First-principles data

Compound  Case  Theory  Remark  E$_{B}$(Cl 2p3/2) (adsorbate-free surface E$_{vac}$ = 0, calibrated to one experimental line) [eV]
pristine Si$_{0.5}$Ge$_{0.5}$(100) with buckled dimers in a p(2×2) arrangement  Cl atom (bonded to Si of the surface) of reacted Si2Cl6 (split into Cl5Si2 (on Ge) and Cl (on Si)), coverage 0.82 × 10¹⁴ cm⁻²  HSE06 ΔSCF on r2SCAN+rVV10 geometries  its lab check passed, but had no case like this; one random arrangement of the alloy; other products may be lower  203.85